{"compound": "gas-phase ion-pair formation e⁻ + SnH3(NEt2) → SnH3⁻ + NEt2⁺ (rearranged) + e⁻", "method": "B2GP-PLYP-D3(BJ)//ωB97X-D3(BJ)", "remark": "not checked against measurements", "minimum energy thermochemically required for the reaction at 0 K [eV]": 5.83}
{"compound": "gas-phase dipolar dissociation e⁻ + Rh(C2H4)2 → Rh(C2H4)⁻ + C2H4⁺ + e⁻", "method": "CCSD(T)//ωB97X-D3(BJ)", "remark": "not checked against measurements", "minimum energy thermochemically required for the reaction at 0 K [eV]": 11.37}
{"compound": "the gas-phase dissociative ionization e⁻ + AlF3(CO) → AlF3 + CO⁺ + 2 e⁻", "method": "r2SCAN-D4//ωB97X-D3(BJ)", "remark": "not checked against measurements", "minimum energy thermochemically required for the reaction at 0 K [eV]": 14.50}
{"compound": "OH⁻ + InCl2 fragmentation channel in DEA to gaseous InCl2(OH)", "method": "CCSD(T)//ωB97X-D3(BJ)", "remark": "not checked against measurements", "minimum energy thermochemically required for the reaction at 0 K [eV]": 1.78}
{"compound": "gas-phase dissociative ionization e⁻ + GaH2(SMe) → GaH2 + SMe⁺ + 2 e⁻", "method": "r2SCAN-D4//ωB97X-D3(BJ)", "remark": "not checked against measurements", "minimum energy thermochemically required for the reaction at 0 K [eV]": 12.54}
{"compound": "OH⁻ + W(OH) fragmentation channel in DEA to gaseous W(OH)2", "method": "r2SCAN-D4//ωB97X-D3(BJ)", "remark": "not checked against measurements; a ground state's spin is unsure", "minimum energy thermochemically required for the reaction at 0 K [eV]": 3.71}
{"compound": "the gas-phase dissociative ionization e⁻ + Ru(OH) → Ru + OH⁺ + 2 e⁻", "method": "ωB97M-V//ωB97X-D3(BJ)", "remark": "not checked against measurements; an atom's spin-orbit lowering may be too small", "minimum energy thermochemically required for the reaction at 0 K [eV]": 16.43}
{"compound": "dissociative attachment of a free electron to BCl2Br (gas phase, products BClBr⁻ and Cl)", "method": "r2SCAN-D4//ωB97X-D3(BJ)", "remark": "not checked against measurements", "minimum energy thermochemically required for the reaction at 0 K [eV]": 3.66}
{"compound": "gas-phase dissociative electron attachment e⁻ + nPrSH → C2H5⁻ + CH2SH", "system": "parent molecule: 1-propanethiol", "method": "r2SCAN-D4//ωB97X-D3(BJ)", "remark": "not checked against measurements", "minimum energy thermochemically required for the reaction at 0 K [eV]": 3.52}
{"compound": "Ga(OH)2 + Cl⁺ + 2e⁻ channel in the electron ionization of gas-phase GaCl(OH)2", "method": "r2SCAN-D4//ωB97X-D3(BJ)", "remark": "not checked against measurements", "minimum energy thermochemically required for the reaction at 0 K [eV]": 17.23}
{"compound": "gas-phase ion-pair formation e⁻ + iPrOH → iPr⁺ + OH⁻ + e⁻", "system": "parent molecule: isopropanol", "method": "PBE0-D3(BJ)//ωB97X-D3(BJ)", "remark": "not checked against measurements", "minimum energy thermochemically required for the reaction at 0 K [eV]": 9.64}
{"compound": "the gas-phase dissociative ionization e⁻ + CHF2OCH3 → CH3OCHF + F⁺ + 2 e⁻", "system": "parent molecule: difluoromethyl methyl ether", "method": "B2GP-PLYP-D3(BJ)//ωB97X-D3(BJ)", "remark": "this method's mean absolute error is over its lab check's limit", "minimum energy thermochemically required for the reaction at 0 K [eV]": 22.58}
{"compound": "MoO2Cl + Br⁺ + 2e⁻ channel in the electron ionization of gas-phase MoO2ClBr", "method": "PBE0-D3(BJ)//ωB97X-D3(BJ)", "remark": "not checked against measurements", "minimum energy thermochemically required for the reaction at 0 K [eV]": 15.36}
{"compound": "dissociative electron ionisation of isolated TeH(NCO) (products: TeH, NCO⁺, 2 e⁻)", "method": "CCSD(T)//ωB97X-D3(BJ)", "remark": "not checked against measurements", "minimum energy thermochemically required for the reaction at 0 K [eV]": 14.10}
{"compound": "the gas-phase dissociative electron attachment e⁻ + COF2 → CF2 + O⁻", "method": "B2GP-PLYP-D3(BJ)//ωB97X-D3(BJ)", "remark": "not checked against measurements", "minimum energy thermochemically required for the reaction at 0 K [eV]": 5.40}
{"compound": "gas-phase dissociative electron attachment e⁻ + Hf(NMe2)2(OiPr) → Hf(NMe2)2⁻ + OiPr", "method": "ωB97M-V//ωB97X-D3(BJ)", "remark": "not checked against measurements", "minimum energy thermochemically required for the reaction at 0 K [eV]": 5.03}